First-principles data

Compound; Symmetry; Case; Method; Remark; Result; measured
Nb3C; #59; -; DFT-r2SCAN; -; "density 7.89 g/cm³; energy above competing phases 81 meV/atom; cohesive energy 7.09 eV/atom; states at Fermi level 0.46 per eV per atom"; -
BaAs2P; #12; -; DFT-r2SCAN; -; net magnetic moment 0.00 μB per atom; -
CuBe2InS4; #121; -; r2SCAN, averaged at 300 K, over all directions; -; mean hole mass 1.02 mₑ; -
ScInSe2; R-3m; -; DFT-r2SCAN; -; net magnetic moment 0.00 μB per atom; -
MnIr7 (111); #225; -; RPBE; -; "adsorption energy of H by RPBE -0.41 eV; adsorption energy of CO by RPBE -1.888 eV; adsorption energy of H less that of CO by RPBE 1.48 eV"; -
Rh16W7TeO48 (010); #69; -; DFT-r2SCAN; -; surface energy 1.26 J/m²; -
RbWOBr4; #5; -; r2SCAN+rVV10; -; formation energy -1.36 eV per atom; -
caesium thiocyanate; #62; -; DFT-r2SCAN; -; formation energy -0.56 eV per atom; formation enthalpy = -50 kcal/mol (298 K, thiocyanate)
CaGe2B2O8; #2; -; DFT-HSE06; -; calculated least direct gap 5.85 eV; -
HfTa2; #194; -; DFT-r2SCAN; -; "shear modulus 30 GPa; Young's modulus 84 GPa"; -
hcp hafnium metal (11-23); -; -; DFT-r2SCAN; -; surface energy 2.22 J/m²; -
MoPt2-type WPt2; -; V_Pt^{0} center; the RPA on a vacancy (on r2SCAN's orbitals, as a correction to PBEsol); -; energy of a vacancy of Pt with the RPA's correction 2.63 eV; -
Mn8Si2B3; Pmmn; -; DFT-r2SCAN; the magnetic order is undecided; net magnetic moment 0.00 μB per atom; -
Y2AgAl3; #166; -; DFT-r2SCAN; -; net magnetic moment 0.00 μB per atom; -
Ga4GeSb2Se; #121; S_i center; r2SCAN, against HSE06's band edges; -; "defect's donor level, below the conduction-band bottom 0.45 eV; defect's deepest level, from the nearer band edge 0.21 eV"; -
CaCu5-type YCu5; P6/mmm; (11-21) surface; DFT-r2SCAN; -; work function 3.93 eV; -
Hg2Cd3SeS4; #119; V_Cd^{0} center, Cd-rich conditions; r2SCAN+rVV10; -; formation energy 3.69 eV; -
Mg2HgCdS4; #31; -; r2SCAN+rVV10; -; bulk modulus 61 GPa; -
Cu6Zn2Ge; #2; -; DFT-r2SCAN; -; formation energy -0.02 eV per atom; -
CdSnSbP; Cc; -; HSE06 with spin-orbit coupling where it matters, averaged at 300 K, over all directions; -; mean hole mass in HSE06 0.25 mₑ; -
MgZnSe2; #31; -; an optimally tuned hybrid (PBE-based, with a spin-orbit correction); -; calculated excess of the least direct gap over the band gap, by the optimally tuned hybrid 0.00 eV; -
Zn5In2S8; #119; -; DFT (LDA); -; "binding energy of a hydrogen-like donor 24.9 meV; orbital radius of a hydrogen-like donor 29.2 Å; static permittivity that screens a point charge 9.9"; -
CaYBiS4; #10; -; r2SCAN+rVV10; -; "density 4.36 g/cm³; energy above competing phases 47 meV/atom; cohesive energy 4.75 eV/atom"; -
Mn3CrSe6; #148; -; DFT-r2SCAN; -; "shear modulus 26 GPa; Young's modulus 67 GPa"; -